a-InGaZnO (In:Ga:Zn = 1:2:1), O atom (bonded to 2 In and 1 Zn; 3.04 Å from the defect) at an O vacancy (charge 0; the missing O was bonded to 1 Ga and 3 Zn; nearest metals Zn at 1.5 Å, Zn at 1.6 Å, Zn at 1.6 Å, Ga at 2.7 Å and In at 3.5 Å)
functional: LAK on r2SCAN geometries
remark: such values missed their lab check; a learned potential made the glass
oxygen-17 quadrupolar coupling C_Q: 5.52 MHz

amorphous InGaZnO4 cooled from the melt at 3 K/ps, O atom (bonded to 2 In and 2 Zn; 2.94 Å from the defect) at interstitial H (charge -1; as a hydroxyl; nearest metals Ga at 2.4 Å, Zn at 2.5 Å, Zn at 2.6 Å, In at 2.7 Å and In at 2.8 Å)
functional: r²SCAN
remark: such values missed their lab check; a learned potential made the glass; metals trap two of the electrons, and in HSE06 such forms are almost never as stable as charge +1; includes a lasting rearrangement of the glass
oxygen-17 quadrupolar coupling C_Q: -1.50 MHz
ηQ: 0.15

a-InGaO (In:Ga = 1:2), O atom (bonded to 3 In and 1 Ga at 2.00 to 2.23 Å), pristine, quenched model 2
functional: r²SCAN
remark: such values missed their lab check; a learned potential made the glass
oxygen-17 quadrupolar coupling C_Q: 1.67 MHz
ηQ: 0.72

a-InGaZnO (In:Ga:Zn = 1:3:2), O atom (bonded to 1 Ga and 3 Zn at 1.87 to 2.15 Å), pristine, quenched model 1
functional: HSE06 on r2SCAN geometries
remark: such values missed their lab check; a learned potential made the glass
oxygen-17 quadrupolar coupling C_Q: -3.11 MHz

a-InGaO (In:Ga = 1:5), O atom (bonded to 3 Ga; 2.72 Å from the defect) at interstitial H (charge -1; as a hydroxyl; nearest metals Ga at 2.4 Å, Ga at 2.7 Å, In at 2.7 Å, Ga at 2.9 Å and Ga at 3.6 Å)
functional: HSE06 on r2SCAN geometries
remark: such values missed their lab check; a learned potential made the glass; metals trap two of the electrons, and in HSE06 such forms are almost never as stable as charge +1; includes a lasting rearrangement of the glass
oxygen-17 quadrupolar coupling C_Q: 6.05 MHz

a-InGaZnO (In:Ga:Zn = 4:2:3), O atom (bonded to 3 In at 2.08 to 2.10 Å), pristine, quenched model 2
functional: HSE06 on r2SCAN geometries
remark: such values missed their lab check; a learned potential made the glass
oxygen-17 quadrupolar coupling C_Q: 6.02 MHz

non-crystalline In2O3, O atom (of a hydroxyl; neighbours In at 2.31 Å (which has 6 O), In at 2.32 Å (6 O), In at 2.49 Å (6 O); H at 0.970 Å; 0.97 Å from the defect) at interstitial H (charge -1; as a hydroxyl; nearest metals In at 2.6 Å, In at 2.7 Å, In at 2.7 Å, In at 2.8 Å and In at 2.9 Å)
functional: LAK on r2SCAN geometries
remark: such values missed their lab check; a learned potential made the glass; it may ionize in a larger cell; metals trap two of the electrons, and in HSE06 such forms are almost never as stable as charge +1
oxygen-17 quadrupolar coupling C_Q: -6.53 MHz
ηQ: 0.03

a-InGaZnO (In:Ga:Zn = 5:1:6), O atom (bonded to 4 In; 3.44 Å from the defect) at an O vacancy holding one H (charge -1; as H on metal; the missing O was bonded to 3 In; nearest metals In at 1.9 Å, In at 2.2 Å, In at 2.4 Å, In at 2.5 Å and Ga at 3.6 Å)
functional: LAK on r2SCAN geometries
remark: such values missed their lab check; a learned potential made the glass; it may ionize in a larger cell; metals trap two of the electrons, and in HSE06 such forms are almost never as stable as charge +1; includes a lasting rearrangement of the glass
oxygen-17 quadrupolar coupling C_Q: 2.13 MHz

a-InGaZnO (In:Ga:Zn = 2:2:1), O atom (bonded to 2 In, 1 Ga and 1 Zn; 3.96 Å from the defect) at interstitial H (charge +1; as a hydroxyl; nearest metals Ga at 2.3 Å, Zn at 2.6 Å, Ga at 2.9 Å, In at 3.1 Å and Ga at 3.2 Å)
functional: r²SCAN
remark: such values missed their lab check; a learned potential made the glass; includes a lasting rearrangement of the glass
oxygen-17 quadrupolar coupling C_Q: 2.51 MHz
ηQ: 0.63

amorphous In-Ga-Zn oxide (In:Ga:Zn = 3:2:1), O atom (bonded to 1 In, 1 Ga and 1 Zn; 3.77 Å from the defect) at an O vacancy holding one H (charge -1; as H on metal; the missing O was bonded to 2 In and 1 Zn; nearest metals In at 2.0 Å, Zn at 2.3 Å, In at 2.5 Å, Ga at 2.8 Å and Ga at 3.4 Å)
functional: r²SCAN
remark: such values missed their lab check; a learned potential made the glass; it may ionize in a larger cell; metals trap two of the electrons, and in HSE06 such forms are almost never as stable as charge +1
oxygen-17 quadrupolar coupling C_Q: -3.48 MHz
ηQ: 0.60

amorphous In-Zn oxide (In:Zn = 1:3), O atom (bonded to 2 In and 2 Zn; 2.19 Å from the defect) at interstitial H (charge +1; as a hydroxyl; nearest metals Zn at 2.4 Å, Zn at 2.4 Å, Zn at 2.4 Å, In at 2.5 Å and In at 2.7 Å)
functional: HSE06 on r2SCAN geometries
remark: such values missed their lab check; a learned potential made the glass; the sign means little, as η is near 1
oxygen-17 quadrupolar coupling C_Q: 1.16 MHz

a-InGaZnO (In:Ga:Zn = 3:1:1), O atom (bonded to 4 In; 3.37 Å from the defect) at an O vacancy (charge +2; the missing O was bonded to 4 In; nearest metals In at 2.4 Å, Ga at 2.4 Å, In at 2.6 Å, In at 2.7 Å and In at 2.7 Å)
functional: HSE06 on r2SCAN geometries
remark: such values missed their lab check; a learned potential made the glass; the structure isn't a minimum in HSE06
oxygen-17 quadrupolar coupling C_Q: -2.83 MHz